{"compound": "tetragonal lead tetrafluoride", "space_group": "I4/mmm, tetragonal", "system": "neutral fluorine vacancy defect (1-fold site), 25-atom host supercell", "method": "LDA", "net spin magnetization integrated over the cell [μ_B]": 0.926, "highest spin moment of any atom [μ_B]": 0.241}
{"compound": "triclinic CuMnO₂", "space_group": "P1̄, triclinic", "system": "silver dopant on a copper site, on 1 of 8 sublattice sites", "method": "WC", "net spin magnetization integrated over the cell [μ_B]": 0.000, "highest spin moment of any atom [μ_B]": 3.419}
{"compound": "trigonal Pd₅Ni", "space_group": "P3̄m1, trigonal", "system": "cadmium dopant on a palladium site (site 1 of 3), on 1 of 20 sublattice sites", "method": "PBE", "remark": "doubtful", "net spin magnetization integrated over the cell [μ_B]": 8.606}
{"compound": "Ga4Se3S", "space_group": "P3m1", "system": "Fe substituting for Ga (site 6 of 8), 1 in 24", "method": "PBE+D3(BJ)", "net spin magnetization integrated over the cell [μ_B]": 3, "highest spin moment of any atom [μ_B]": 2.670}
{"compound": "trigonal HfSiC₂", "space_group": "P3m1, trigonal", "system": "arsenic dopant on a carbon site (next to 1 Si), on 1 of 16 sublattice sites", "method": "RPBE", "net spin magnetization integrated over the cell [μ_B]": 1, "highest spin moment of any atom [μ_B]": 0.094}
{"compound": "Si3Ge3N8", "space_group": "R3", "system": "neutral Ge vacancy, 28-atom cell", "method": "r2SCAN", "net spin magnetization integrated over the cell [μ_B]": 4, "highest spin moment of any atom [μ_B]": 0.567}
{"compound": "trigonal ordered Ga₀.₅Al₀.₅N", "space_group": "P3m1, trigonal", "system": "neutral gallium vacancy defect (site 1 of 2), 32-atom host supercell", "method": "PBE", "net spin magnetization integrated over the cell [μ_B]": 2.99, "highest spin moment of any atom [μ_B]": 0.249}
{"compound": "rhombohedral NiFeSb", "space_group": "R3m, rhombohedral", "system": "silver dopant on a nickel site, on 1 of 8 sublattice sites", "method": "vdW-DF", "remark": "doubtful", "net spin magnetization integrated over the cell [μ_B]": 0.045, "highest spin moment of any atom [μ_B]": 3.013}
{"compound": "monoclinic LaYTa₂O₈", "space_group": "C2, monoclinic", "system": "neutral tantalum vacancy defect (site 1 of 2), 24-atom host supercell", "method": "AM05", "net spin magnetization integrated over the cell [μ_B]": 5, "highest spin moment of any atom [μ_B]": 1.085}
{"compound": "cubic spinel cadmium indate", "system": "neutral indium vacancy defect, 28-atom host supercell", "method": "BLYP", "net spin magnetization integrated over the cell [μ_B]": 3, "highest spin moment of any atom [μ_B]": 0.427}
{"compound": "hexagonal ordered W₀.₂₅Mo₀.₇₅S₂", "space_group": "P6̄m2, hexagonal", "system": "bismuth dopant on a sulfur site (site 1 of 4), on 1 of 24 sublattice sites", "method": "rVV10", "remark": "doubtful", "net spin magnetization integrated over the cell [μ_B]": 0.500, "highest spin moment of any atom [μ_B]": 0.082}
{"compound": "CaMgCl4", "space_group": "C2/m", "system": "Se substituting for Cl (next to 1 Ca and 2 Mg), 1 in 24", "method": "PBE+D3(BJ)", "net spin magnetization integrated over the cell [μ_B]": 1, "highest spin moment of any atom [μ_B]": 0.501}
{"compound": "cubic spinel germanium nitride", "system": "aluminum dopant on a germanium site (4-fold site), on 1 of 12 sublattice sites", "method": "PBEsol", "net spin magnetization integrated over the cell [μ_B]": 0.938, "highest spin moment of any atom [μ_B]": 0.037}
{"compound": "In5AlAs6", "space_group": "P3m1", "system": "Pb substituting for In (site 1 of 5), 1 in 15", "method": "LDA", "remark": "doubtful", "net spin magnetization integrated over the cell [μ_B]": 0.268, "highest spin moment of any atom [μ_B]": 0.028}
{"compound": "antimony telluride", "system": "phosphorus dopant on a tellurium site (3-fold site) in a sheet, P doping level: 8.33%", "method": "AM05", "remark": "doubtful", "net spin magnetization integrated over the cell [μ_B]": 0.000, "highest spin moment of any atom [μ_B]": 0.000}
{"compound": "MnAl2O4", "space_group": "I41/amd", "system": "Ga substituting for Al, 1 in 8", "method": "PBE", "net spin magnetization integrated over the cell [μ_B]": 0.000, "highest spin moment of any atom [μ_B]": 3.874}
{"compound": "monoclinic lithium chromium oxide", "space_group": "C2/m, monoclinic", "system": "neutral lithium vacancy defect, 32-atom host supercell", "method": "PBE", "remark": "doubtful", "net spin magnetization integrated over the cell [μ_B]": 0.088, "highest spin moment of any atom [μ_B]": 2.602}
{"compound": "willemite-II silicon nitride", "system": "carbon dopant on a nitrogen site, C doping level: 12.5%", "method": "PBE", "remark": "doubtful", "net spin magnetization integrated over the cell [μ_B]": 0.200, "highest spin moment of any atom [μ_B]": 0.047}
{"compound": "trigonal ordered Si₀.₅Ge₀.₅", "space_group": "P3m1, trigonal", "system": "phosphorus dopant on a silicon site (next to 3 Ge and 1 Si), on 1 of 12 sublattice sites", "method": "HSEsol", "remark": "doubtful", "net spin magnetization integrated over the cell [μ_B]": 0.500, "highest spin moment of any atom [μ_B]": 0.007}
{"compound": "monoclinic Bi₂TiMoO₈", "space_group": "C2, monoclinic", "system": "neutral titanium antisite on the bismuth site (site 2 of 2), 24-atom host supercell", "method": "PBE", "net spin magnetization integrated over the cell [μ_B]": 1.001, "highest spin moment of any atom [μ_B]": 0.519}
{"compound": "rhombohedral Li₂NbBiO₆", "space_group": "R3̄, rhombohedral", "system": "titanium dopant on a bismuth site, on 1 of 4 sublattice sites", "method": "PBE", "net spin magnetization integrated over the cell [μ_B]": 0.998, "highest spin moment of any atom [μ_B]": 0.133}
{"compound": "tetragonal Sr₂ScVO₆", "space_group": "I4/m, tetragonal", "system": "neutral oxygen vacancy defect (6-fold site), 30-atom host supercell", "method": "PBEsol", "net spin magnetization integrated over the cell [μ_B]": 2, "highest spin moment of any atom [μ_B]": 0.760}
{"compound": "rhombohedral GaAlO₃", "space_group": "R32, rhombohedral", "system": "neutral gallium vacancy defect, 40-atom host supercell", "method": "BLYP", "net spin magnetization integrated over the cell [μ_B]": 3, "highest spin moment of any atom [μ_B]": 0.468}
{"compound": "rhombohedral InGa₂Al₂As₅", "space_group": "R3m, rhombohedral", "system": "tin dopant on an arsenic site (next to 4 Al), on 1 of 20 sublattice sites", "method": "r2SCAN", "remark": "doubtful: the moment doesn't fit the electron count, so bands are partly filled on this k-mesh", "net spin magnetization integrated over the cell [μ_B]": 0.524, "highest spin moment of any atom [μ_B]": 0.073}
{"compound": "orthorhombic Cs₂Ni₃P₂I₂", "space_group": "Fmm2, orthorhombic", "system": "copper dopant on a nickel site (site 2 of 2), Cu doping level: 8.33%", "method": "PBEsol", "net spin magnetization integrated over the cell [μ_B]": 1.002, "highest spin moment of any atom [μ_B]": 0.120}
{"compound": "LiAlO2", "space_group": "P3m1", "system": "Pb substituting for Al, 1 in 9", "method": "PBEsol", "net spin magnetization integrated over the cell [μ_B]": 1, "highest spin moment of any atom [μ_B]": 0.170}
{"compound": "trigonal ScAgP₂S₆", "space_group": "P3̄1c, trigonal", "system": "calcium dopant on a scandium site, on 1 of 4 sublattice sites", "method": "PBEsol", "remark": "doubtful", "net spin magnetization integrated over the cell [μ_B]": 1}
{"compound": "orthorhombic titanium dioxide", "space_group": "Pnma, orthorhombic", "system": "nitrogen dopant on an oxygen site (2-fold site), on 1 of 16 sublattice sites", "method": "PBE", "remark": "doubtful", "net spin magnetization integrated over the cell [μ_B]": 1}
{"compound": "GaAl4P4As", "space_group": "Cm", "system": "neutral Al vacancy (site 4 of 4), 30-atom cell", "method": "mBJ", "net spin magnetization integrated over the cell [μ_B]": 3, "highest spin moment of any atom [μ_B]": 0.334}
{"compound": "orthorhombic FePI", "space_group": "Pmn2₁, orthorhombic", "system": "neutral iron antisite on the phosphorus site, 24-atom host supercell", "method": "LDA", "remark": "doubtful", "net spin magnetization integrated over the cell [μ_B]": 3}
{"compound": "Cr2S3", "space_group": "R-3", "system": "neutral Cr vacancy (site 3 of 3), 30-atom cell", "method": "PBEsol", "remark": "doubtful: the moment doesn't fit the electron count, so bands are partly filled on this k-mesh", "net spin magnetization integrated over the cell [μ_B]": 1.628, "highest spin moment of any atom [μ_B]": 2.335}
{"compound": "rock-salt BaO", "space_group": "Fm-3m", "system": "La substituting for Ba, 1 in 16", "method": "PBE", "remark": "doubtful: the moment doesn't fit the electron count, so bands are partly filled on this k-mesh", "net spin magnetization integrated over the cell [μ_B]": 0.776, "highest spin moment of any atom [μ_B]": 0.016}